Calculated properties

HSE06 run on (001) alpha-cristobalite SiO2 surface, 5.3 Å film finished: EA = 3.84 eV [lab value: SiO2 (phase not stated): electron affinity 0.9 eV]
optPBE-vdW run on Ti2ZnSn (space group P4/mmm), neutral Zn vacancy, 32-atom cell finished: D(E) averaged from about 0.4 eV below to about 0.4 eV above EF = 0.878 states/eV per atom
MS0 run on CuAsSe2, (100) surface slab, about 8 Å thick (on the ordered crystal's own axes), with P for the outermost As finished: VBM depth below vacuum = 5.19 eV
PBEsol run on monoclinic Sn2Hg2Ag4SeS3Te4 (space group Cm, #8) finished: E_f = -0.14 eV atom⁻¹
optPBE-vdW run on orthorhombic Mg-Rh-Pt compound Mg5Rh2Pt (space group Pbam, #55), substitutional Ni on the Pt site (Ni_Pt), 1 in 4 finished: D(E) averaged from about 0.4 eV below to about 0.4 eV above EF = 0.418 states/eV per atom
vdW-DF3-opt2 run on NaHf2N3 (space group P-3m1) finished: calculated largest gap near EF = 1.989 eV, calculated highest occupied to lowest unoccupied eigenvalue gap = 1.989 eV
LDA run on orthorhombic SrAs (strontium arsenide) (space group Immm, #71), neutral As self-interstitial (As_i), 32-atom cell finished: calculated highest occupied to lowest unoccupied eigenvalue gap = 0.000 eV
r2SCAN run on Ti5Ru4Cu (space group P4/m), neutral N interstitial, 30-atom cell finished: maximum displacement of a host atom from its unrelaxed position = 0.430 Å